Cs7Fe4Te8 [R3m]; r²SCAN+rVV10 (remark: the magnetic order is undecided); highest magnetic moment on any atom 3.31 μ_B; saturation magnetic polarisation J_s 0.11 T; E(lowest non-FM order) − E(FM) -129 meV per magnetic atom
CsNi2OF5 [I-4m2]; r²SCAN+U (remark: the magnetic order is undecided); highest magnetic moment on any atom 1.49 μ_B; saturation magnetic polarisation J_s 0.36 T; unsigned degree of spin polarisation at E_F 100 %; E(lowest non-FM order) − E(FM) 4 meV per magnetic atom
NaHfOsH6 [F-43m]; r2SCAN; highest magnetic moment on any atom 0.29 μ_B; saturation magnetic polarisation J_s 0.12 T; unsigned degree of spin polarisation at E_F 61 %; E(lowest non-FM order) − E(FM) 26 meV per magnetic atom
SmCu2O4 [C2/c]; PBE (remark: 4f moments left out); highest magnetic moment on any atom 0.39 μ_B; saturation magnetic polarisation J_s 0.00 T; unsigned degree of spin polarisation at E_F 0.0 %; E(lowest non-FM order) − E(FM) -1 meV per magnetic atom